Computed values

compound  symmetry  case  theory  remark  ⁶⁹Ga principal hyperfine coupling constant (smallest in magnitude) [MHz]  middle principal value of A(⁶⁹Ga) by magnitude [MHz]  ⁶⁹Ga A-tensor eigenvalue of largest magnitude [MHz]
wurtzite gallium nitride  P6_3mc, no. 186  As replacing N next to Zn replacing Ga, charge 0, spin 1/2, about Cs symmetry, nucleus: Ga with 4 N at 1.93 to 1.95 Å, 5.0 Å from the atom with the most spin, mean of 2 alike  HSE06  the isotropic part lacks core polarization  7.99  8.20  14.2